First-principles data

Calculations on an O atom (bonded to 2 In and 1 Zn; 3.38 Å from the defect) at an O vacancy holding one H (charge -1; as H on metal; the missing O was bonded to 1 In, 1 Ga and 1 Zn; nearest metals Zn at 1.7 Å, In at 1.9 Å, Ga at 2.3 Å, Ga at 2.6 Å and Ga at 3.1 Å) in InGaZnO4 (amorphous) with r2SCAN (remark: such values missed their lab check; a learned potential made the glass; it may ionize in a larger cell; metals trap two of the electrons, and in HSE06 such forms are almost never as stable as charge +1) yield a C_Q (e²qQ/h) of ¹⁷O of 5.23 MHz and a η (EFG) of 0.47.
With HISS, we obtain for interstitial chlorine near the interface between amorphous HfO2 and the underlying amorphous InGaZn4O7 (3.2 Å into the amorphous InGaZn4O7 from interface 2, bonded to 3 Hf + 1 In + 1 Zn at charge +3, bonded to 2 Zn at charge -1) (remark: one site in one model; includes a wider rearrangement of the stack; involves a charge at which the stack's own anions bond to each other; not converged with the cell's size; its depth differs with its charge; the same calculation in HSE06 missed its lab check) a defect effective U parameter centered on charge state +2 of 0.38 eV and a defect effective U parameter centered on charge state +1 of 0.72 eV.
With rev-vdW-DF2, we obtain for inward diffusion of S at the Nb(110) surface (1.6 S atoms/nm², from its most stable site up to 2.15 Å deep to that 2.15 to 4.3 Å deep) (remark: not checked against measurements; a host atom moved far off its site) a zero-point-exclusive overall barrier height of 1.90 eV, a zero-point energy correction to the barrier of -0.01 eV and a frequency prefactor evaluated at 300 °C of 4.7e+12 s⁻¹.
With DD-RSH-CAM, we obtain for platinum at an interstitial site (Pt_i) in zincblende AlP (remark: a lower state may be missing; this method missed its lab check on levels) a zero-phonon line energy E_ZPL for capture of an electron by the defect with charge +1 of 1.88 eV, a structural relaxation energy after a defect of charge +1 captures an electron of 0.28 eV, an average vibrational quantum for electron capture by a centre of charge +1 of 40 meV, a classical activation energy for non-radiative electron capture by a centre of charge +1 of 2.29 eV, a free-to-bound emission peak (radiative electron capture, initial q = +1) of 1.60 eV and a full width at half maximum of the emission band at room temperature for electron capture at charge +1 of 0.31 eV.
With r2SCAN+rVV10, we obtain for a surface Zn atom (bonded to 5 O; 1.1 Å below the adsorbate-free surface's top heavy atom) beside intact adsorbed N2H4 on hydroxylated wurtzite ZnO(0001) with a bridging OH density of 5.6 × 10¹⁴ cm⁻² (adsorbed at an areal density of 0.92/nm²) (remark: the slab has an unscreened polarization field; a bond of the surface opens) a smallest bond length d(Zn–O) of 2.00 Å and a distance from Zn to its farthest bonded O neighbor of 2.25 Å.
Calculations on a Ga atom (bonded to 3 N at 2.00 to 2.01 Å; 0.0 Å from the defect's centre; 0.7 Å into the GaN from the interface) at a Ga dangling bond (backed by three N) (charge 0; spin moment 1 μB; 0.7 Å into the GaN from the interface) in a stack of SiO2 on GaN(1-100) with PBEsol ΔSCF on HSE06 geometries (remark: atoms' shifts narrowly missed their lab check; one small model of the interface) yield an initial-state component of the Ga 2p CLS vs. the same atom in the defect-free cell of 0.19 eV and a final-state (screening) contribution to the Ga 2p binding energy shift relative to the same atom in the defect-free structure of -0.13 eV.
Calculations on a fluorine–sulfur defect pair (F_i–S_C) in 4H-SiC (P63mc) (4H polytype, charge 0, spin 1/2, on the hexagonal site of C, about Cs symmetry, nucleus: F with 3 Si at 1.88 to 1.95 Å, part of the defect, 4.38 Å from the atom with the most spin) with HSE06 (remark: probably depends on the cell's size) yield a N↑ − N↓ in the atom's Voronoi cell of 0.004 electrons and a l = 1 component of the spin population in the atom's PAW sphere of 0.001 electrons.
Calculations on an O atom (bonded to 2 Ga and 1 Zn; 3.07 Å from the defect) at an O vacancy (charge 0; the missing O was bonded to 2 Ga and 1 Zn; nearest metals Ga at 1.6 Å, Ga at 1.7 Å, Zn at 2.6 Å, Ga at 3.0 Å and Ga at 3.3 Å) in amorphous Ga-Zn oxide (Ga:Zn = 5:1) with r2SCAN (remark: not checked against measurements; a learned potential made the glass; with the core hole its sign may differ) yield an initial-state O 1s binding energy relative to the average for oxygen in the defect-free film of 0.45 eV and an initial-state O 1s core-level binding energy shift relative to the same atom in the defect-free structure of 0.35 eV.
With transition-state theory on HSE06-D3(BJ)//r2SCAN+rVV10 with a ωB97M-V cluster correction, we obtain for the etch step (*O)2Si(CH3)2 + HF(g) + H2O(g) → (*O)2SiF(CH3) + CH4(g) + H2O(g) (HF replacing CH3, with H2O as the proton's relay) on amorphous SiO2 with 4.1 Si-CH3 per nm² (at the Si that starts bonded to O at 1.64, O at 1.65, C at 1.84 and C at 1.85 Å, whose 1.85 Å bond breaks, 1.45 nm² cell) (remark: r2SCAN+rVV10 missed its lab check on barriers; may include the release of crowding strain; one patch of a glass that a learned potential made; one site of one small amorphous model) a log10 of the rate constant in s⁻¹ for reaction from the adsorbed state at 25 °C of -27.5, a log10 of the rate constant in s⁻¹ for reaction from the adsorbed state at 250 °C of -11.3 and a log10 of the rate constant in s⁻¹ for reaction from the adsorbed state at 600 °C of -2.7.
With ωB97M-V/C-PCM//B3LYP-D4, we obtain for the aqueous oxidation of the Ge-Si bond of Ge(SiH3)2(OH)-SiH3 (a cluster model of SiGe) by H2SO5 (3 further explicit waters, etchant at 1 mol/L, its parts already together, one-step oxidation) (remark: this method missed its lab check) a ΔGRC relative to isolated reactants (T = 25 °C) of 2.7 kJ mol⁻¹, a transition-state Gibbs free energy relative to separated reactants, Ge-O and Si-O formation, Ge-Si and O-O cleavage and 2 H transfers at 25 °C of 83.3 kJ mol⁻¹ and a Gibbs free energy change from the separated reactants to the product complex at 25 °C of -434.1 kJ mol⁻¹.
With PBEsol on r2SCAN geometries, we obtain for an extra Ir atom in porous organosilicate glass (SiCOH) with two methyl groups to three Si (charge 0, mean over cells' lowest sites) (remark: not checked against measurements; the glass is a bond-switching model) a solution energy referenced to bulk Ir of 4.30 eV and a solution energy relative to a free iridium atom of -4.08 eV.
Calculations on Hf migration by the vacancy mechanism in ZrN (Fm-3m) (on Zr's site, paired with a vacancy of Zr) with r2SCAN (remark: this method missed its lab check) yield an extrinsic diffusion activation energy (fixed vacancy concentration) of 4.47 eV.